Mo12Pt2AgAl [P2/m] (-3% biaxial strain in the (010) plane) was studied in DFT (PBE), where its distance from Al to its farthest first-shell neighbor equals 2.820 angstrom and its strain along the (010) plane normal equals 2.019 %. GaAl2N3 [Cm] (+1% uniaxial strain along [100]) was studied in DFT (PBE), where its distance from Al to its farthest first-shell neighbor equals 1.931 angstrom and its mean lateral strain ε_lat equals -0.235 %. Ru₂Ni₂CuAl₅ [P2/m] (-2.4% strain applied along the [001] axis) was studied in DFT (PBEsol) (remark: doubtful), where its distance from Al to its farthest first-shell neighbor equals 3.051 angstrom and its mean lateral strain ε_lat equals 0.839 %. Within DFT (PBEsol), Co2Ag2In3Al3 [Pm] (-3% biaxial strain in the (001) plane) is found to have a distance from Al to its farthest first-shell neighbor of 3.175 angstrom and a strain along the (001) plane normal of 4.217 %. Within DFT (PBE), Ag₆AlSb [Pmm2] (-1% strain applied along the [010] axis) is found to have a distance from Al to its farthest first-shell neighbor of 3.021 angstrom and a mean lateral strain ε_lat of 0.390 %. Within DFT (PBEsol), Ga₇AlP₆Sb₂ [Pm] ((001)-plane biaxial strain: -2%) is found to have a distance from Al to its farthest first-shell neighbor of 2.555 angstrom and a strain along the (001) plane normal of 1.522 %. In2GaAlN4 [Cm] (+1% biaxial strain in the (001) plane) was studied in DFT (PBE), where its distance from Al to its farthest first-shell neighbor equals 1.999 angstrom and its strain along the (001) plane normal equals -0.801 %. Within DFT (PBEsol), La3Al3N2O6 [Cm] (+2.4% uniaxial strain along [001]) is found to have a distance from Al to its farthest first-shell neighbor of 1.928 angstrom and a mean lateral strain ε_lat of -0.680 %.